Simulation summary

V2AlC MAX phase (space group P63/mmc), neutral Al-on-V antisite, 32-atom cell
functional: PBEsol
average DOS within approximately ±0.4 eV of the Fermi level: 0.510 states/eV per atom

ordered Si$_{0.5}$Ge$_{0.5}$ (space group Iba2)
functional: PBEsol
a-axis length: 6.769 Å
b-axis lattice constant: 6.770 Å
length of lattice vector c: 6.770 Å
volumetric mass density: 4.313 g cm⁻³
mean nearest-neighbour distance: 2.385 Å
minimum interatomic distance excluding H atoms: 2.372 Å

Ga3Al2As5 (space group Imm2), (100) surface, 4.1 Å film
functional: PBE
ionisation energy: 5.40 eV

SnCd$_2$F$_6$(100) (space group I4/mmm), 4.0-Å-thick slab
functional: SevenNet-l3i5 (machine-learned potential)
surface formation energy: 0.25 J m-2

Sb$_2$Se$_2$Te, Cl$_{\mathrm{Te}}$ center in a sheet, +1.5% in-plane biaxial strain, 1 in 7 substituted
functional: PBE
theoretical max. energy gap near E$_F$: 0.562 eV
theoretical ε(lowest unoccupied) − ε(highest occupied): 0.000 eV

MgGeN$_2$(11$\bar{2}$0) (space group P3m1), 4.8-Å-thick slab
functional: PBE+D3
CBM depth below vacuum: 4.19 eV

HfZrTi$_2$S$_8$ (space group Pm), Ta$_{\mathrm{Ti}}$ center (site 1 of 2), substitution level 1/4
functional: HSE06
theoretical max. energy gap near E$_F$: 0.709 eV
theoretical ε(lowest unoccupied) − ε(highest occupied): 0.000 eV

Co2NiSi6 (space group Immm)
functional: PBEsol
volume: 12.6 Å^3/atom

Mg2CrMoO8 (space group Amm2)
functional: SevenNet-l3i5 (machine-learned potential)
volume: 13.3 Å^3/atom

LuB$_2$, film, in (11$\bar{2}$0) orientation,, thickness ~10 Å, Sc replacing the outermost Lu atoms
functional: PBEsol
average DOS within approximately ±0.2 eV of the Fermi level: 0.459 states/eV per atom

Sr$_4$Zr$_3$SnO$_{12}$ (space group P4/m)
functional: PBE
remark: doubtful: the cell and its end members may not have kept one structure
alloy formation enthalpy from the I4/mcm parent compounds SrSnO$_3$ and SrZrO$_3$: -9.068 meV atom⁻¹

alpha-WSi$_2$
functional: LDA
average DOS within approximately ±0.2 eV of the Fermi level: 0.102 states/eV per atom

Ca6SnGeO2 (space group P4/mmm)
functional: SevenNet-0 (machine-learned potential)
compression modulus: 56 GPa

GeSb$_2$Se$_4$ (space group R3m), Cl$_{\mathrm{Se}}$ center (next to 3 Sb), substitution level 1/16
functional: rev-vdW-DF2
a-axis length: 4.012 Å
length of lattice vector c: 39.39 Å
mean distance between the dopant and its 3 nearest neighbours: 2.881 Å
change in cell volume per atom: 0.698 %

Hf2 S1 Se1 Te2 (space group Cm), two-dimensional (2D) nanosheet, 1 monolayer
functional: r2SCAN+rVV10
remark: doubtful: it includes the strain energy of another functional's geometry
E$_f$: -1.25 eV/atom

Cd$_3$ZnS$_2$Se$_2$ (space group P1), neutral v$_{\mathrm{Zn}}$ center, supercell size: 32 atoms
functional: HSE06
remark: doubtful
cell spin magnetic moment: 1.985 Bohr magnetons